A complex of N substituting for O and a H interstitial in zincite (ZnO) (charge +1, spin 1/2, about Cs symmetry, nucleus: Zn with 3 O at 1.89 to 1.91 Å, 1 H at 2.17 Å and 1 N at 2.30 Å, 2.3 Å from the atom with the most spin) was studied in PBEsol on HSE06 geometries, where its quadrupole coupling constant of ⁶⁷Zn equals 46.8 MHz and its net unpaired spin inside the atomic Voronoi polyhedron equals 0.036 electrons.
Within a collision-limit estimate on CCSD(T)//PBE0-D3(BJ), the gas-phase reaction [AlH2Cl]2 → 2 AlH2Cl (remark: not checked against measurements) is found to have a maximum possible log10 k∞ at 200 °C, k∞ in s⁻¹ of 3.6, a maximum possible log10 k∞ at 300 °C, k∞ in s⁻¹ of 6.0 and a maximum possible log10 k∞ at 400 °C, k∞ in s⁻¹ of 7.6.
the coincidence interface of tetragonal MoSi2(110) with N-terminated WC-type TaN(0001) (matched at 4:9 surface cells, rotated by 0.1°, TaN strained by 2.8% and 2.5%) was studied in PBEsol (remark: not checked against measurements; an idealized interface), where its work of cleaving inside the MoSi2, leaving its interfacial layer attached equals 4.35 J m⁻².
Within transition-state theory on ωB97M-V//r²SCAN+rVV10, dimethylbis(methylcyclopentadienyl)hafnium adsorbed on a full inhibitor layer of bis(dimethylamino)dimethylsilane (bound by SiMe2(NMe2)2 + H* → SiC4H12N* + C2H7N; 2.1 per nm²) on amorphous SiO2 with 4.1 OH per nm² (1.45 nm² cell, gas at 10 Pa) (remark: not checked against measurements; one patch of a glass that a learned potential made; the slab has a lower form; with estimated vibrations) is found to have a log10 of the equilibrium fractional coverage by the intact molecule at 250 °C, ignoring reactions of -5.6.
a Si dangling bond (backed by three C) with added F near the interface of SiO2 on 4H-SiC(1-100) (0.4 Å into the 4H-SiC from interface 2) was studied in r2SCAN (remark: one site in one model; the site was built around H, so may be tight; a lower structure may be missing; not checked against measurements), where its passivation reaction energy E_r w.r.t. F2 molecules, with the Fermi energy at the centre of the 4H-SiC band gap (negative values exothermic) equals -4.86 eV and its passivation reaction energy (negative if exothermic) from HF, releasing 1/2 H2 (Fermi level at mid-gap of 4H-SiC) equals -2.05 eV.
Within r²SCAN+rVV10 with HSE06 band edges, P on Mo's site in 2H-MoSe2 (P63/mmc) (remark: a less sure level; such peaks were too low in GaN; this method missed its lab check on levels) is found to have a PL band maximum ħω_max for radiative capture of a CBM electron in charge state 0 of 0.84 eV.
Within HSE06, In on Si's site next to interstitial F in diamond cubic Si (Fd-3m) (in its lowest form at each charge) (remark: it may have changed its form) is found to have an E_f(ε) − E_f(0) for charge state q = 0, biaxial strain ε = +2% in the (001) plane, most favorable orientation of -398 meV and a strain-induced shift in formation energy for the lowest-energy defect orientation, uniaxial stress along [110], +1% strain, q = 0 of -132 meV.
Within r²SCAN+rVV10, one Ir atom on free-standing pristine monolayer 1H-WSe2, at 2% biaxial tension (remark: not checked against measurements; may not be converged) is found to have a cross-layer diffusion barrier from the global-minimum site of 1.35 eV.